First-principles data

- ScAlO3 (C2/m): MACE-MPA-0 (machine-learned potential) enthalpy of formation -3.34 eV per atom
- YTiO3 (Pm-3m): DFT-r2SCAN enthalpy of formation -3.29 eV per atom
- Sr2TiSnO6 (I4/m), +2% uniaxial strain along [110]: vdW-DF-C09 volume 12.7 Å^3/atom
- Al2NiRu (P4/mmm, no. 123), (001)-plane biaxial strain: +3%: PET-OMat-S (machine-learned potential) (remark: without LO-TO splitting) highest-frequency Γ mode without LO–TO splitting 401 1/cm